DFT results

formula, symmetry, system, method, remark, result
GaAl2B2N5, Imm2, "(010) facet, 14.3 Å thick film", sX-LDA, -, calculated E_g^dir 2.792 eV
Ti5Pd intermetallic, Cmmm, -, vdW-DF-cx, -, "near-Fermi-level density of states (DOS, window half-width ≈ 0.2 eV) 1.373 states/eV per atom"
La2Cr2CSi2, I4/mmm, "Sb substituting for Si, 10% Sb", rMS-RPBEl, -, "near-Fermi-level density of states (DOS, window half-width ≈ 0.4 eV) 0.740 states/eV per atom"
nickel indium oxide Ni2InO4, I41/amd, "H_O, 1/16 substitution", GGA-PBEsol, -, substitution energy 2.55 eV
Mn3Sn intermetallic, P63/mmc, "Lu_Sn, 1/6 substitution", DFT-LDA, -, "near-Fermi-level density of states (DOS, window half-width ≈ 0.4 eV) 1.376 states/eV per atom; spin polarisation near the Fermi level 36.41 %; net spin magnetization integrated over the cell 28.6 μ_B; largest local magnetic moment (spin contribution) 1.700 μ_B"
tin germanide SnGe11, C222, "Va_Ge× (site 2 of 5), 24 atoms/cell", r2SCAN meta-GGA, -, mean radial displacement of the defect's first coordination shell (positive outward) -0.151 Å; largest displacement of a host atom 0.292 Å
CoPt2Cu intermetallic, I4/mmm, "(100) facet, 3.8 Å thick film", r2SCAN meta-GGA, -, "near-Fermi-level density of states (DOS, window half-width ≈ 0.2 eV) 0.846 states/eV per atom; spin polarisation near the Fermi level -56.86 %; largest local magnetic moment (spin contribution) 2.292 μ_B"
tetragonal PdO, P42/mmc, "neutral Pd vacancy, 32-atom cell, O-rich", SevenNet-l3i5 (machine-learned potential), -, formation energy E_f -0.10 eV
Hf2Al2Si2C5, R3m, "Cd_Al (3-fold site), 1/8 substitution", PET-OMat-S (machine-learned potential), -, substitution energy 4.19 eV
CoPt2Ni3 intermetallic, Cm, "(010) facet, 5.3 Å thick film", HSE06 hybrid DFT, "doubtful: the cells may differ in a second way, such as a distortion that only some of them made, so their differences needn't come from the stated change", E_vac − E_F 4.56 eV
Li2TiTeO6, R3, "Cd_Li (3-fold site), 1/8 substitution", r2SCAN+rVV10, -, substitution energy 3.16 eV
francium lutetium sulfide FrLuS2, -, "film, in (11-20) orientation,, ~8 Å thick, indexed on the ordered crystal's axes, outermost Fr replaced by Cs", HSE06 hybrid DFT, -, calculated E_g^dir 3.312 eV